Simulation summary

formula	space group	system	functional	remark	result
rhombohedral CaTl2PbBr6	No. 146	-	GGA-PBEsol	-	polycrystalline shear modulus in the Voigt-Reuss-Hill approximation 5.42 GPa; Young's modulus E in the Hill approximation 15.01 GPa; elastic stiffness c11 33.07 GPa; elastic stiffness c12 23.42 GPa; elastic stiffness c13 18.30 GPa; elastic stiffness c33 21.18 GPa
La4Au2Ag3	P-3m1	-	PET-OMAD-S (machine-learned potential)	-	elastic stiffness c44 12.79 GPa; polycrystalline Poisson's ratio ν (Hill average) 0.392; speed of sound (longitudinal, polycrystalline) 2.995 km/s; shear sound speed (polycrystalline) 1.262 km/s; elastic-constant Debye temperature TD 145.6 K
tetragonal HfTiMnRh(110) surface	No. 99	10.9 Å thick layer	r²SCAN	doubtful	surface energy 2.06 J/m2
monoclinic KHgS(001) surface	No. 12	7.1 Å thick layer	GGA-PBEsol	-	surface energy 0.17 J/m2
monoclinic In2GaP2As	No. 8	substitutional Si on the P site (Si_P) (site 2 of 4), 1 out of 12	GGA-PBEsol	doubtful	ΔE_sub 1.61 eV
monoclinic Mg3PdZn	No. 12	-	PET-OMat-S (machine-learned potential)	without LO-TO splitting	maximum zone-center phonon frequency (no LO-TO splitting) 316 cm⁻¹
Rh2In2Sn	-	(10-10) film, about 8 Å thick (on the ordered crystal's own axes), with Ga for the outermost In	optB88-vdW	-	work function φ 4.64 eV
La2PtPdP2	P-6m2	neutral La vacancy, 24-atom cell, from the pure elements	HSE	doubtful: it includes the strain energy of another functional's geometry	energy of formation 5.16 eV
cubic VMo(110) surface	No. 227	4.3 Å thick layer	HSE	-	theoretical band gap Eg 0.00 eV
Nb3In	Pm-3n	Ir substituting for In, 1 in 8	r²SCAN+SOC	-	density of states within about 0.4 eV of the Fermi energy 1.125 states/eV per atom
TaV2Si6	C222	(001) surface, 19.2 Å film	DFT-LDA	-	density of states within about 0.2 eV of the Fermi energy 0.564 states/eV per atom
tetragonal Hf5TiC6	No. 123	neutral Hf vacancy (V_Hf) (site 3 of 3), simulation box of 48 atoms	DFT-LDA	-	density of states within about 0.4 eV of the Fermi energy 0.213 states/eV per atom